Calculated properties

Within HSE06 on r2SCAN geometries, ZnO (hexagonal, P63mc) with 6.25% Mo occupancy on the Zn site (2.6×10²¹ cm⁻³) (regularly spaced neutral dopants, constrained to the pristine r2SCAN cell, no SO coupling) (remark: not checked against measurements; its carriers are neither clearly free nor bound) is found to have a mean energy of the second-lowest majority-spin Mo d level in the conduction band (above the valence band edge) of 4.15 eV, a bottom of the second-lowest majority-spin Mo d level in the conduction band (above the valence band edge) of 4.12 eV, a top of the second-lowest majority-spin Mo d level in the conduction band (above the valence band edge) of 4.16 eV, a filling of the second-lowest majority-spin Mo d level in the conduction band of 1 % and a share on Mo of the second-lowest majority-spin Mo d level in the conduction band of 67 %. Within TASK on r2SCAN geometries, ZnO (hexagonal, P63mc) with 2.78% Mo occupancy on the Zn site (1.2×10²¹ cm⁻³) (periodic dopant array, charge state q = 0, cell fixed to the undoped r2SCAN lattice, local symmetry 3m, no SOC) (remark: not checked against measurements; dopant states pin the Fermi level, so the carrier count is an estimate) is found to have a mean energy of the second-lowest majority-spin Mo d level in the conduction band (above the valence band edge) of 3.72 eV, a bottom of the second-lowest majority-spin Mo d level in the conduction band (above the valence band edge) of 3.53 eV, a top of the second-lowest majority-spin Mo d level in the conduction band (above the valence band edge) of 4.04 eV, a filling of the second-lowest majority-spin Mo d level in the conduction band of 0.0 % and a share on Mo of the second-lowest majority-spin Mo d level in the conduction band of 58 %.